* gas-phase reaction NbI₅ + N₂H₄ → Nb(NH₂NH)I₄ + HI: ωB97X-D3(BJ) reacting Nb-I bond length in reactant 1 2.60 Å, Mayer bond order in reactant 1 of the Nb–I bond involved in the reaction 1.27, Nb Hirshfeld charge (first reactant) 0.46 e, length of the hydrogen–nitrogen bond that reacts in the second reactant 1.02 Å, H-N Mayer BO (reacting bond, reactant 2) 0.99
* the product complex of the gas-phase ligand exchange NbI5 + AlH(CH3)2 → NbHI4 + Al(CH3)2I, singlet: ωB97X-D3(BJ) niobium–iodine distance for the bond that the reaction cleaves 2.81 Å, niobium-iodine bond order from Mayer analysis for the bond that the reaction breaks 0.81, aluminum–hydrogen distance for the bond that the reaction cleaves 2.82 Å, aluminum-hydrogen bond order from Mayer analysis for the bond that the reaction breaks 0.00, d(Nb–H) for the bond formed by the reaction 1.69 Å, Mayer bond order (MBO) of the Nb–H bond created during the reaction 0.86
* gaseous NbI4: PBE0-D3(BJ) Nb-I bond distance, center to ligand 2.613 Å, IAO partial charge of the central Nb atom 0.74 e, q_Bader(Nb), central atom 1.60 e
* gas-phase reaction NbI₅ + CH₃OH → Nb(CH₃O)I₄ + HI: ωB97X-D3(BJ) reacting Nb-I bond length in reactant 1 2.60 Å, Mayer bond order in reactant 1 of the Nb–I bond involved in the reaction 1.27, Nb Hirshfeld charge (first reactant) 0.46 e, length of the hydrogen–oxygen bond that reacts in the second reactant 0.96 Å, H-O Mayer BO (reacting bond, reactant 2) 0.98